First-principles data

Within rev-vdW-DF2, the bond scission of adsorbed CH<sub>3</sub>CH that gives CH<sub>3</sub>* and CH* on Si-terminated WSi<sub>2</sub>(112) with the tetragonal crystal structure (remark: this method missed its lab check; the surface itself rearranges) is found to have an activation energy from the adsorbed reactant of 1.84 eV.
the dissociation step *Al(CH<sub>3</sub>)<sub>3</sub>Br → *Al(CH<sub>3</sub>)<sub>2</sub>Br + *CH<sub>3</sub> on the (111) facet of Al<sub>3</sub>Sc terminated by both Al and Sc was studied in r²SCAN+rVV10//rev-vdW-DF2 (remark: the same calculation in rev-vdW-DF2 missed its lab check; an adsorbate has partly split; an earlier saddle may be higher), where its activation energy from the adsorbed reactant equals 0.26 eV.
AlH<sub>3</sub>(N(CH<sub>3</sub>)<sub>3</sub>)(ads) → AlH<sub>2</sub>(N(CH<sub>3</sub>)<sub>3</sub>)(ads) + H(ads) on Ru(0001) was studied in rev-vdW-DF2 (remark: this method missed its lab check; it probably has a faster way to split), where its activation energy from the adsorbed reactant equals 0.10 eV and its E<sub>TS</sub> − E(gas-phase reactant) equals -4.06 eV.
the reaction MoCp(CO)(NO)* → MoCp(CO)* + NO* on Mo(110) was studied in RPBE//rev-vdW-DF2 (remark: an earlier saddle may be higher; the top lies below the separated reactants or products), where its activation energy from the adsorbed reactant equals 0.82 eV.
Within r²SCAN+rVV10//rev-vdW-DF2, the reaction SiCl4* → SiCl3* + Cl* on Si-terminated tetragonal MoSi2(112) precovered with 7.3 N per nm² (1.24 nm² cell) (remark: the same calculation in rev-vdW-DF2 missed its lab check on clean surfaces' barriers; the surface itself rearranges; the layer has a lower arrangement that the search missed; may include a further rebuilding of the surface) is found to have an activation energy from the adsorbed reactant of 0.94 eV.
Within rev-vdW-DF2, the surface reaction Ti(CH<sub>3</sub>CH(CH<sub>3</sub>)O)(ads) → Ti(ads) + CH<sub>3</sub>CH(CH<sub>3</sub>)O(ads) on Al<sub>3</sub>Ti(110) (Al termination) (remark: this method missed its lab check; the program warned about an electronic state) is found to have an activation energy from the adsorbed reactant of 0.97 eV.
Within r²SCAN+rVV10//rev-vdW-DF2, CH<sub>2</sub>CH* → CH<sub>2</sub>* + CH* on Si-terminated PtSi(011) (lattice parameters b < a < c) (remark: the same calculation in rev-vdW-DF2 missed its lab check) is found to have an activation energy from the adsorbed reactant of 2.21 eV.
the decomposition CH<sub>2</sub>NHC* → CH<sub>2</sub>NC* + H* over Ni-terminated δ-Ni<sub>2</sub>Si(100), indexed with b < a < c was studied in optB88-vdW//rev-vdW-DF2 (remark: the same calculation in rev-vdW-DF2 missed its lab check), where its activation energy from the adsorbed reactant equals 0.89 eV.
Within RPBE//rev-vdW-DF2, SiH<sub>3</sub>N(C(CH<sub>3</sub>)(NCH<sub>3</sub>))(CH<sub>3</sub>)* → SiH<sub>2</sub>N(C(CH<sub>3</sub>)(NCH<sub>3</sub>))(CH<sub>3</sub>)* + H* on the Cu(111) surface (remark: it probably has a faster way to split; the reactant is unbound in this method, so this means little) is found to have an activation energy from the adsorbed reactant of 0.03 eV.
Within optB88-vdW//rev-vdW-DF2, the reaction CH3C* → CH3* + C* on Si-terminated ZrSi2(021) (axes c < a < b) (remark: the same calculation in rev-vdW-DF2 missed its lab check) is found to have an activation energy from the adsorbed reactant of 1.51 eV.
CH<sub>3</sub>CH<sub>2</sub>CH<sub>2</sub>CH* → CH<sub>3</sub>CH<sub>2</sub>CH<sub>2</sub>C* + H* on the Si-terminated C54-TiSi<sub>2</sub>(111) surface was studied in r²SCAN+rVV10//rev-vdW-DF2 (remark: the same calculation in rev-vdW-DF2 missed its lab check), where its activation energy from the adsorbed reactant equals 0.61 eV.
the reaction Si(CH3)(N(C(CH3)(NCH3))(CH3))* → Me-amd* + SiCH3* on Ir(111) (Me-amd: N,N'-dimethylacetamidinate) was studied in r²SCAN+rVV10//rev-vdW-DF2 (remark: the same calculation in rev-vdW-DF2 missed its lab check), where its activation energy from the adsorbed reactant equals 0.24 eV.
Within rev-vdW-DF2, the reaction Al(CH3CH(CH2)CH3)2(EtCp)* → Al(CH3CH(CH2)CH3)(EtCp)* + CH3CH(CH2)CH3* on Al-terminated RuAl(100) (remark: this method missed its lab check) is found to have an activation energy from the adsorbed reactant of 0.44 eV and an E<sub>TS</sub> − E(gas-phase reactant) of -1.55 eV.
Within RPBE//rev-vdW-DF2, the reaction CH2CH* → CH2* + CH* on Al/Rh-terminated RhAl(110) (remark: the saddle has no imaginary mode on a rigid slab) is found to have an activation energy from the adsorbed reactant of 1.68 eV.
Within rev-vdW-DF2, the reaction cyclo[CCHCHCHCH]* → CHCHCHCCH* on Si-terminated MnP-type RhSi(011) (axes b < a < c) (remark: this method missed its lab check) is found to have an activation energy from the adsorbed reactant of 1.43 eV.
the surface reaction SiF<sub>2</sub>CH<sub>3</sub>_ads → CH<sub>3</sub>_ads + SiF<sub>2</sub>_ads on TaSi<sub>2</sub>(10-12), Si termination was studied in RPBE//rev-vdW-DF2, where its activation energy from the adsorbed reactant equals 0.78 eV.